r²SCAN predicts that the (11-20) surface of HgSbAs in P3m1 (4.0 Å film) has a surface energy σ of 0.19 J m-2.
PET-MAD-S 1.6 (machine-learned potential) predicts that monoclinic SnPbSTe(010) surface in P21/m (film thickness 6.5 Å) has a surface energy σ of 0.41 J m-2.
BEEF-vdW gives tetragonal CuPd7P2(100) surface in I4/mmm (film thickness 7.8 Å) (remark: doubtful: it includes the strain energy of another functional's geometry) a surface energy σ of 1.14 J m-2.
PBEsol gives trigonal AlAuNiHf(10-10) surface in P-3m1 (film thickness 7.3 Å) a surface energy σ of 2.28 J m-2.
HSE06 gives rhombohedral ordered Mg0.2Hg0.6Zn0.2Te(11-20) surface in R3m (film thickness 4.5 Å) a surface energy σ of 0.14 J m-2.
PBEsol predicts that trigonal Fe5Si(11-20) surface in P-3m1 (film thickness 3.9 Å) has a surface energy σ of 2.71 J m-2.
WC predicts that rhombohedral ordered In0.5Ga0.5P(11-20) surface in R-3m (film thickness 6.0 Å) (remark: doubtful: it includes the strain energy of another functional's geometry) has a surface energy σ of 0.82 J m-2.
r²SCAN+D3(BJ)-ATM predicts that orthorhombic Ru5Ta2As(100) surface in Pbam (film thickness 8.1 Å) has a surface energy σ of 2.99 J m-2.
HSE12 gives tetragonal Be2SrN2(100) surface in I4/mcm (film thickness 8.4 Å) (remark: doubtful: it includes the strain energy of another functional's geometry) a surface energy σ of 2.24 J m-2.
SevenNet-l3i5 (machine-learned potential) predicts that tetragonal ZnZrSc2(110) surface in P4/mmm (film thickness 6.8 Å) has a surface energy σ of 0.89 J m-2.
EAM (force field) gives rhombohedral NiPt2Co(11-20) surface in R-3m (film thickness 8.0 Å) a surface energy σ of 2.63 J m-2.
r²SCAN predicts that tetragonal Fe4Mn3(001) surface in I4/mmm (film thickness 9.8 Å) has a surface energy σ of 0.89 J m-2.